Computed values

compound & case & functional & remark & stable charge state at the VBM of 4H-SiC [e] & stable defect charge in the n-type limit (E$_F$ = E$_{CBM}$) of 4H-SiC [e] \\
\hline
interstitial O near the SiO$_2$/4H-SiC interfaces on both polar faces (model 3) & 2.8 Å into the amorphous SiO$_2$ from interface 1, the Si face, (0001), of 4H-SiC against SiO$_2$, bonded to 2 Si at charge 0, bonded to 2 Si at charge -2 & HSE06 hybrid DFT & one site in one model; shallow levels aren't counted; the defect moves or rebonds away from this site & 0.00 & -2 \\
interstitial hydrogen close to the interface of Al$_2$O$_3$ with the (0001) face of 4H-SiC & 2.5 Å into the 4H-SiC from interface 2, the C face, (000-1), of 4H-SiC against Al2O3, bonded to 1 C + 1 Si at charge +1, bonded to 1 C at charge -1 & TASK & one site in one model; shallow levels aren't counted & 1 & -1 \\